Calculated properties

Pd2Ni9B10 (Pm-3m) / r²SCAN / G: 93 GPa / E: 247 GPa
Au2Ir3Nb (P-3m1) / r²SCAN / G: 87 GPa / E: 234 GPa
ScHfSn (P4/nmm) / r²SCAN / G: 39 GPa / E: 102 GPa
Sr6GeAsN2 (Pmn2_1) / r²SCAN / G: 25 GPa / E: 63 GPa
ZrYGe2 (Cmcm) / r²SCAN+rVV10 / G: 68 GPa / E: 166 GPa
GaHf2C (P6_3/mmc) / r²SCAN / G: 110 GPa / E: 266 GPa
Ti6ThCeO16 (Cm) / r²SCAN / G: 57 GPa / E: 149 GPa
BeCu8Pt16Lu7 (P4/mmm) / r²SCAN / G: 71 GPa / E: 187 GPa
CdSb2O6 (P-31m) / r²SCAN+rVV10 / G: 57 GPa / E: 149 GPa
RuZn5Mg10F32 (Pmmm) / r²SCAN / G: 46 GPa / E: 120 GPa
Rh6FeB3 (Cm) / r²SCAN / G: 66 GPa / E: 182 GPa
RbHf12B16Bi7 (P3m1) / r²SCAN+rVV10 / G: 37 GPa / E: 91 GPa
Ti6Sc13RbS32 (P2/m) / r²SCAN+rVV10 / G: 16 GPa / E: 40 GPa
Hf2TeS3 (P-3m1) / r²SCAN+rVV10 / G: 23 GPa / E: 55 GPa
Pd4IrCo3 (P4mm) / r²SCAN / G: 80 GPa / E: 212 GPa
SnOsCo2Sc12Si2 (Immm) / r²SCAN / G: 49 GPa / E: 123 GPa
Bi6Hf9Te16 (P-1) / r²SCAN+rVV10 / G: 11 GPa / E: 30 GPa
Sr3Ga3Ge2NbO14 (P321) / GGA-PBEsol / G: 43 GPa / E: 113 GPa
AlNi8Co12YLiB6 (F-43m) / r²SCAN / G: 95 GPa / E: 248 GPa
Cu3KO4 (P4/mmm) / r²SCAN+U+rVV10 / G: 32 GPa / E: 82 GPa
CoFeB (Ima2) / r²SCAN / G: 145 GPa / E: 367 GPa
BeLi3Na3S4 (P6_3mc) / r²SCAN / G: 27 GPa / E: 67 GPa
Ga3MnHf5 (P6_3/mcm) / r²SCAN / G: 69 GPa / E: 176 GPa
Pt3Li (Cmmm) / r²SCAN / G: 93 GPa / E: 243 GPa
ZnZr3O (Cmcm) / r²SCAN / G: 81 GPa / E: 205 GPa
Mg2GeTe4 (Pnma) / r²SCAN+rVV10 / G: 19 GPa / E: 48 GPa
HgV4C2 (P-3m1) / r²SCAN / G: 75 GPa / E: 199 GPa
YBO3 (R-3c) / GGA-PBEsol / G: 57 GPa / E: 150 GPa
CoCaSi2 (P2_1/m) / r²SCAN / G: 69 GPa / E: 171 GPa
AlBePTe (R3m) / r²SCAN / G: 46 GPa / E: 115 GPa
La2Lu3YMoSb2 (P-6m2) / r²SCAN / G: 37 GPa / E: 93 GPa
TiO2 (Pbcn) / r²SCAN / G: 113 GPa / E: 289 GPa; vs experiment: TiO2 (phase not stated): Young's modulus = 276 GPa; TiO2 (rutile, P42/mnm): shear modulus = 111 GPa